Calculated properties

hexagonal Co3Si in P6_3/mmc, Ta_{Co}, 1 out of 18 / HSE06 / density of states within about 0.4 eV of the Fermi level 0.447 states/eV per atom